First-principles data

| crystal | space group | theory | average volume per atom [Å3/atom] |
|---|---|---|---|
| Mn4FeNi15 | #123 | DFT (r2SCAN) | 11.1 |
| CeYGeCl2 | P3m1 | r2SCAN+rVV10 | 27.6 |
| Co2ScSnO6 | #146 | r2SCAN+U | 10.7 |
| MgGaRhO4 | #91 | DFT (r2SCAN) | 10.7 |
| Ni3GeSe2S2 | C2 | DFT (r2SCAN) | 18.6 |
| Ba2CaAl | #44 | DFT (r2SCAN) | 44.5 |
| RaCe2Mn2O7 | I4/mmm | r2SCAN+U | 13.6 |
| Cu2BeBr4 | #121 | DFT (r2SCAN) | 23.8 |
| Y2Mo2Ge2C | C2/m | DFT (r2SCAN) | 18.1 |
| Ag2MgInS4 | #82 | DFT (r2SCAN) | 23.7 |
| VTeF2 | P2/c | r2SCAN+U+rVV10 | 18.5 |
| Na8GeP4 | #227 | DFT (r2SCAN) | 23.0 |
| NiRuP | #129 | DFT (r2SCAN) | 12.8 |
| Tl2IBr3 | #72 | r2SCAN+rVV10 | 38.8 |
| Na2SiN2 | Ibam | DFT (r2SCAN) | 12.4 |
| NaCe2(PO4)3 | #9 | DFT (r2SCAN) | 12.7 |